Cd2AsCl (space group No. 160) by PBE+D3(BJ) → ΔHf -0.3 eV atom⁻¹